Simulation summary

Q: What does DFT (PBEsol) give for LiScSn2O6 (R3)?
A: The shear modulus (Hill average) is 74.13 GPa, the Young's modulus (Hill average) is 189.4 GPa, the elastic constant C11 is 248.2 GPa, the elastic constant C12 is 103.4 GPa and the elastic constant C13 is 88.99 GPa.

Task: estimate the PET-OMAD-S (machine-learned potential) result for Ta4Nb3 (R-3m).
Answer: shear modulus (Hill average) 20.16 GPa, Young's modulus (Hill average) 58.06 GPa, elastic constant C11 188.0 GPa, elastic constant C12 149.0 GPa, elastic constant C13 147.7 GPa and elastic constant C33 188.8 GPa

Task: estimate the PET-MAD-S 1.6 (machine-learned potential) result for Ca3GeN3 (R-3).
Answer: shear modulus (Hill average) 58.84 GPa, Young's modulus (Hill average) 143.1 GPa, elastic constant C11 164.8 GPa, elastic constant C12 40.30 GPa, elastic constant C13 48.65 GPa and elastic constant C33 150.2 GPa

Q: What does PET-OMAD-S+D3(BJ) (machine-learned potential) give for ordered BaGe0.5Si0.5N2 (I-4)?
A: The shear modulus (Hill average) is 54.61 GPa, the Young's modulus (Hill average) is 143.3 GPa, the elastic constant C11 is 250.8 GPa, the elastic constant C12 is 78.18 GPa, the elastic constant C13 is 101.4 GPa and the elastic constant C33 is 131.6 GPa.